* ScGaN₂ (R3̄m): PBE (remark: doubtful) static dielectric constant 226.9
* Al₆WO₁₂ (R3̄): PBEsol static dielectric constant 19.9